At the r2SCAN ΔSCF on r2SCAN+rVV10 geometries level, an O atom (bonded to H and C, and to Si of the surface) of intact adsorbed iPrOH on pristine Si0.5Ge0.5(100) with buckled dimers in a p(2×2) arrangement (0.82 nm⁻² coverage) (remark: one random arrangement of the alloy) shows an O 1s binding energy (referenced to the vacuum level of the adsorbate-free surface, calibrated to one measured line) of 539.33 eV.
At the HSE06 ΔSCF on r2SCAN+rVV10 geometries level, a surface O atom (bonded to 3 Cu, and to Si of the adsorbate; level with the adsorbate-free surface's top heavy atom) beside reacted SiH2Cl2 (split into ClH2Si (on Cu and O) and Cl (on Cu)) on bare Cu2O(111) surface (0.81 nm⁻² coverage) (remark: its lab check passed, but had no case like this; another termination may be more stable; the surface is metastable, as it has a lower form; includes a rearrangement of the slab; other products may be lower) shows an O 1s binding energy (referenced to the vacuum level of the adsorbate-free surface, calibrated to one measured line) of 537.24 eV and a XPS chemical shift of O 1s from the substrate component of 1.57 eV.
At the HSE06 ΔSCF on r2SCAN+rVV10 geometries level, a surface O atom (bonded to H and Si, and to W of the adsorbate; donating an H bond to O; 0.2 Å below the adsorbate-free surface's top heavy atom) beside the adsorbed product of the step O-WCl4* + NH3 → O-WCl3(NH2)* + HCl (earlier: WCl5 binds at O-H and loses Cl as HCl) on α-cristobalite SiO2(101) with 4.9 single silanols per nm² (coverage 0.61 per nm²) (remark: its lab check passed, but had no case like this; the product may have lower forms) shows an O 1s binding energy (referenced to the vacuum level of the adsorbate-free surface, calibrated to one measured line) of 538.93 eV and a XPS chemical shift of O 1s from the substrate component of 0.98 eV.
At the r2SCAN ΔSCF on r2SCAN+rVV10 geometries level, an O atom (bonded to O, and to 2 Zr of the surface) of intact adsorbed O3 on ZrO2(-111) (monoclinic, clean surface) (0.75 nm⁻² coverage) (remark: its lab check passed, but had no case like this; less sure, as electrons probably drifted into a level that the hole pulls down) shows an O 1s binding energy (referenced to the vacuum level of the adsorbate-free surface, calibrated to one measured line) of 536.95 eV, a XPS chemical shift of O 1s from the substrate component of 1.80 eV and a final-state (screening) contribution to the O 1s binding energy shift from the substrate line of 0.33 eV.
At the HSE06 ΔSCF on r2SCAN+rVV10 geometries level, an O atom (bonded to C and Hf, and to Al of the surface) of intact adsorbed Hf(OiPr)4 on non-crystalline Al2O3 carrying 7.2 OH per nm² of surface (0.45 nm⁻² coverage) (remark: its lab check passed, but had no case like this; one small patch, and a learned potential made the glass; the surface is metastable, as it has a lower form) shows an O 1s binding energy (referenced to the vacuum level of the adsorbate-free surface, calibrated to one measured line) of 536.28 eV and a XPS chemical shift of O 1s from the substrate component of 0.29 eV.
At the HSE06 ΔSCF on r2SCAN+rVV10 geometries level, a surface O atom (bonded to H and 2 Ti; 0.8 Å below the adsorbate-free surface's top heavy atom) beside intact adsorbed BuPO3H2 on hydroxylated anatase TiO2(001), with 4.7 terminal OH per nm² (coverage 0.78 per nm²) (remark: its lab check passed, but had no case like this; the real surface's full reconstruction is left out) shows an O 1s binding energy (referenced to the vacuum level of the adsorbate-free surface, calibrated to one measured line) of 536.91 eV and a XPS chemical shift of O 1s from the substrate component of 1.16 eV.
At the HSE06 ΔSCF on r2SCAN+rVV10 geometries level, an O atom (in H2O2Zr; bonded to H and Zr, and to Hf of the surface) of the adsorbed product of the step O-H* + O-Zr(OH)3* → (O)2Zr(OH)2* + H2O (earlier: ZrCl4 binds at O-H and loses Cl as HCl, then H2O replaces the grafted group's Cl with OH, releasing HCl (three times)) on hydroxylated monoclinic HfO2(-111), with 2.3 terminal OH and 2.3 bridging OH per nm² (coverage 0.76 per nm²) (remark: its lab check passed, but had no case like this; the product may have lower forms) shows an O 1s binding energy (referenced to the vacuum level of the adsorbate-free surface, calibrated to one measured line) of 537.23 eV and a XPS chemical shift of O 1s from the substrate component of 2.04 eV.
At the r2SCAN ΔSCF on r2SCAN+rVV10 geometries level, an O atom (bonded to N) of intact adsorbed Co(CO)3(NO) on (2×2)-O/Ru(0001) (0.25 ML, hcp hollow) (0.99 nm⁻² coverage) (remark: its lab check passed, but had no case like this) shows an O 1s binding energy (referenced to the Fermi level, calibrated to one measured line) of 532.58 eV.